## gas-phase reaction Cr(guan)3 → Cr(guan)2 + guan, guan: N,N'-diisopropyl-2-dimethylamidoguanidinato
PBE0-D3(BJ) results
reactant Cr-N distance to the leaving group: 2.075 angstrom
summed Wiberg-Mayer bond order to the departing ligand: 0.81
net Bader charge on the leaving group in the reactant: -0.59 e
electronic bond dissociation energy without fragment relaxation: 449 kJ mol⁻¹

## gas-phase reaction Cr(CO)5(NH3) → Cr(CO)5 + NH3
PBE0-D3(BJ) results
reactant Cr-N distance to the leaving group: 2.197 angstrom
summed Wiberg-Mayer bond order to the departing ligand: 0.29
relaxed force constant of the dissociating bond: 106 N/m
net Bader charge on the leaving group in the reactant: 0.12 e
electronic bond dissociation energy without fragment relaxation: 132 kJ mol⁻¹